First-principles data

Calculations on the (10-10) surface of LiCu2Sn in P63/mmc with GGA-PBEsol yield a surface energy σ of 1.00 J/m².

Calculations on B2 CoFe in Pm-3m with r2SCAN meta-GGA yield a net magnetization of 2.41 μB per atom. Experiment gives it a saturation moment per atom of 2.35 μB (CsCl type (B2), atomically ordered).

Calculations on cadmoindite (In2CdS4) with r2SCAN+rVV10 yield an energy of the next band above the CBM at the same k-point, relative to the CBM of 0.50 eV, a closest approach in energy of the top valence band to the next lower band around the VBM of 0.00 eV, a minimum eigenvalue of the hole effective-mass tensor of 1.44 m0, a hole effective mass in the heaviest direction of 1.44 m0, an energy separation between the VBM and the opposite-spin valence band edge of 0.00 eV and a VB1–VB2 splitting at the VBM of 0.41 eV. In the lab, it shows a hole mass of 0.3 m_e.

With HSE06 hybrid DFT, we obtain for WTiZnBa3O9 in P3m1 a theoretical E_g^dir of 4.55 eV, a mass per unit volume of 7.10 g cm⁻³ and an E_hull (compound itself excluded from the hull) of 2 meV/atom.

With r2SCAN meta-GGA, we obtain for the (211) SnCu2La2 surface in P4/mbm a surface energy σ of 0.93 J/m².

Calculations on beta-HfF4 with r2SCAN meta-GGA yield a formation enthalpy of -4.07 eV/atom. When it is measured, the formation enthalpy is -1929 kJ/mol.

With r2SCAN+rVV10, we obtain for GaAuK2 in R3m a net magnetization of 0.00 μB per atom.

With HSE06 hybrid DFT, we obtain for TaAlN2 in P63/mmc a theoretical bandgap of 1.63 eV.

With RPBE, we obtain for the (110) VMn2Ge surface in Fm-3m a RPBE molecular adsorption energy of NH3 of -0.57 eV.

Calculations on Ru2CaB2 in I4/mmm with r2SCAN meta-GGA yield an average volume per atom of 15.5 Å3/atom.

Calculations on interstitial Pd in moganite-type AlPO4 in P2/c with the study of a defect (r2SCAN, against HSE06's band edges) yield an E_f(defect) at E_F = (E_V + E_C)/2 for the most favorable chemical potentials of 3.61 eV and an energy to form the interstitial from its elemental reservoir at a mid-gap Fermi level of 3.61 eV.

With r2SCAN meta-GGA, we obtain for the (11-1) surface of Ba6La2Ga4O15 in Cc (remark: with the H2O split) a H2O adsorption energy of -1.80 eV.

With r2SCAN meta-GGA, we obtain for OsTa4 in I4/m a formation enthalpy of -0.28 eV/atom.

With HSE06 hybrid DFT, we obtain for YSb3Te6 in R3m a theoretical E_g^dir of 0.69 eV and a theoretical band gap with SOC of 0.21 eV.

Calculations on VCa5O6 in C2/m with r2SCAN meta-GGA yield a maximum magnetic moment on an individual atom of 2.26 μ_B, a J_s of 0.00 T and an E(lowest non-FM order) − E(FM) of -11 meV per magnetic atom.

Calculations on Ta3Te2 in I4/mmm with r2SCAN meta-GGA yield a formation enthalpy of -0.28 eV/atom.

With r2SCAN meta-GGA, we obtain for the (11-2) NiMo2P surface in P21/m (spin polarisation off) a surface energy σ of 1.70 J/m².

With r2SCAN meta-GGA, we obtain for Sn4Ti7 in R-3m an average volume per atom of 19.2 Å3/atom.

With the study of doping limits (r2SCAN, against HSE06's band edges), we obtain for Al2Sr3O6 in R32 an n-type dopability limit below the conduction-band minimum (CBM) of 0.76 eV.

With GGA-PBEsol, we obtain for WTa8 in I4/mmm a net magnetization of 0.00 μB per atom.

Calculations on PtBiTe in P213 with r2SCAN+rVV10 yield a surface energy γ of the lowest-energy face in its most stable termination of 0.53 J/m² and a work function ϕ of the energetically favoured termination of the easiest-to-form crystal face of 4.42 eV.

Calculations on 6H-Ta2SrBa3O9 with r2SCAN meta-GGA yield an elastic shear modulus of 39 GPa and a Young's modulus of 102 GPa.

With HSE06+D3, we obtain for InLiTe2 in I-42d a theoretical E_g^dir of 2.47 eV, a theoretical band gap with SOC of 2.16 eV, a mass per unit volume of 5.08 g cm⁻³ and an E_hull (compound itself excluded from the hull) of -23 meV/atom. In the lab, it shows a band gap of 1.5 eV (tetragonal, direct), a band gap of 1.46 eV (chalcopyrite) and a density of 4.87 g/cm³ (tetragonal).

With r2SCAN+rVV10, we obtain for NiAuC4N4 in Cmcm a net magnetization of 0.00 μB per atom.